Task: estimate the r2SCAN result for NiSbAs (space group P21/c).
Answer: bulk modulus 109 GPa

Task: estimate the SevenNet-0 (machine-learned potential) result for high-pressure orthorhombic iron tetraphosphide.
Answer: lowest optical phonon at the zone centre (negative if imaginary) 88.28 cm⁻¹

Q: What does PBEsol give for Ru2SrP2 (space group Fmmm)?
A: The density of states within about 0.4 eV of the Fermi level is 0.345 states/eV per atom and the highest zone-centre vibration of the computed cell is 409.6 cm⁻¹.

Q: What does vdW-DF3-opt2 give for Ga2Se2Te (space group Immm) (in the Sc2Se2Te lattice)?
A: The theoretical band gap is 0.00 eV.

Q: What does PET-MAD-S 1.6 (machine-learned potential) give for V3ZnC2 (space group P63/mmc)?
A: The volume is 10.8 Å³/atom.

Q: What does PBEsol give for InCdRhIr (space group F-43m)?
A: The elastic constant C44 is 105.9 GPa, the Poisson's ratio (Hill average) is 0.331, the longitudinal speed of sound in a polycrystal is 4.575 km/s, the transverse speed of sound in a polycrystal is 2.300 km/s and the elastic Debye temperature is 303.3 K.

Q: What does rVV10 give for Sn2S3Se (space group P-3m1)?
A: The energy of formation is -0.44 eV/atom.

Q: What does r2SCAN give for MgCd2SeTe2 (space group Imm2)?
A: The volume is 32.3 Å³/atom.

Task: estimate the PBEsol result for Sn2Pb3S2Se3 (space group R3m).
Answer: lowest optical phonon at the zone centre (negative if imaginary) 34.87 cm⁻¹

Task: estimate the optB86b-vdW result for Cr7Ge (space group Pm-3).
Answer: density of states within about 0.2 eV of the Fermi level 0.936 states/eV per atom

Task: estimate the PBEsol result for Cd4SSe3 (space group R3m) (+2% biaxial strain in the (0001) plane).
Answer: volume 27.8 Å³/atom

Task: estimate the HISS+SOC result for Sn8SSe6Te (space group Cmmm) (on the lattice of Pb8SSe6Te).
Answer: theoretical band gap 0.00 eV

Q: What does r2SCAN give for GaB3Sb2As2 (space group Cm) (+1% uniaxial strain along [010])?
A: The longest distance from B to its first shell of neighbours is 2.384 Å and the mean transverse strain is -0.154 %.

Q: What does PBEsol give for Sn2CuSb (space group R-3m)?
A: The lowest optical phonon at the zone centre (negative if imaginary) is 68.06 cm⁻¹.

Task: estimate the r2SCAN result for A15 PdTi3.
Answer: lattice constant a 5.041 Å, density 6.482 g/cm³ and mean distance to the nearest neighbour 2.595 Å
As measured, PdTi3 (Pm-3n) has a = 5.055 Å (A15).

Task: estimate the HISS result for ZnNiRhAl (space group Imm2).
Answer: theoretical band gap 0.00 eV